Computed values

Formula  Functional  Remark  Result
film of cubic ErMg(110) on TiO$_2$(110) (P4$_2$/mnm)  r²SCAN+rVV10  this method failed a lab check: work of separation  work of separation 2.96 J/m²
film of orthorhombic Li$_3$PO$_4$(101) on tetragonal CuAlTe$_2$(001)  r²SCAN+rVV10  -  work of separation 0.548 J/m²; shortest distance across 1.79 Å; interface dipole -1.02 eV
Fd-3m LuIr2(111) on Fm-3m Au(111)  r²SCAN+rVV10  -  work of separation 3.29 J/m²; shortest distance across 2.76 Å; contact potential -1.43 eV
film of cubic HfW$_2$(100) on tetragonal CuMnAs(001)  r²SCAN+rVV10  -  work of separation 4.27 J/m²; shortest distance across 2.48 Å; contact potential -0.794 eV
film of cubic Ag(100) on tetragonal AlInAs$_2$(112) [zincblende (110)], lattice match 4  r²SCAN+rVV10  this method failed a lab check: work of separation  work of separation 1.15 J/m²
Re(0001) on LiCl(110) (rock salt structure)  r²SCAN+rVV10  this method failed a lab check: a work of adhesion's change between two substrates  work of separation 0.640 J/m²; work of adhesion (at most twice the metal's surface energy) 0.644 J/m²; contact angle 143 degrees
film of rhombohedral KYS$_2$(0001) on cubic GaAs(111)A, lattice match 3  r²SCAN+rVV10  -  work of separation 0.332 J/m²; shortest distance across 3.30 Å; interface dipole -1.68 eV
Pm-3m Ba3SnO(111) on Fm-3m BaF2(111)  r²SCAN+rVV10  this method failed a lab check: work of separation  work of separation 0.895 J/m²
Pm-3m KMnF3(100) on Fm-3m NaBr(100)  r²SCAN+rVV10  -  work of separation 0.688 J/m²; shortest distance across 2.54 Å; interface dipole -1.21 eV
film of cubic Rb$_2$Te(111) on tetragonal CuGaS$_2$(101)  r²SCAN+rVV10  -  work of separation 0.286 J/m²; shortest distance across 2.51 Å; interface dipole -1.34 eV
film of tetragonal Zr$_9$S$_2$(001) on monoclinic TaAs$_2$(20-1)  r²SCAN+rVV10  -  work of separation 3.50 J/m²; shortest distance across 2.56 Å; contact potential -1.51 eV
I4/mmm CaO2(001) on Pnma SrZnO2(100), fit 2  r²SCAN+rVV10  -  work of separation 0.655 J/m²; shortest distance across 2.12 Å; interface dipole -0.0671 eV
P63mc AlN(10-10) on Fm-3m NaH(100)  r²SCAN+rVV10  -  work of separation 1.28 J/m²; shortest distance across 1.71 Å; interface dipole 3.11 eV
film of orthorhombic NdRhO$_3$(011) on hexagonal K$_3$P(0001)  r²SCAN+rVV10  -  work of separation 1.86 J/m²; shortest distance across 2.16 Å; interface dipole 2.06 eV
film of cubic LaSe(100) on monoclinic MgWO$_4$(010)  r²SCAN+rVV10  this method failed a lab check: work of separation  work of separation 0.729 J/m²
film of cubic ZrN(100) on orthorhombic Te$_2$SO$_7$(010)  r²SCAN+rVV10  this method failed a lab check: work of separation  work of separation 1.07 J/m²